DFT results

compound & symmetry & theory & remark & bulk modulus [GPa] & experiment \\
\hline
Ir2Ni2GeSi3 & #6 & PET-OMat-S (machine-learned potential) & - & 173 & - \\
IrVO4 & #113 & SevenNet-l3i5 (machine-learned potential) & doubtful: it relaxed to a cell whose proportions differ from the given one's by over 8% & 215 & - \\
Cd4Zn2S3Se3 & #156 & Stillinger-Weber (force field) & - & 65 & - \\
NaMgGa2Ge2 & #156 & PET-OMat-S (machine-learned potential) & - & 45 & - \\
Li2CuO2 (dilithium cuprate) & #15 & SevenNet-0 (machine-learned potential) & - & 61 & - \\
Sr4Pb3 & #220 & PET-OMat-S (machine-learned potential) & - & 25 & - \\
Sn & Fm-3m & GFN1-xTB (tight binding) & - & 184 & Sn (I41/amd): bulk modulus = 55 GPa (298 K) \\
Ga8P5As2Sb & #160 & PET-OMat-S (machine-learned potential) & - & 64 & - \\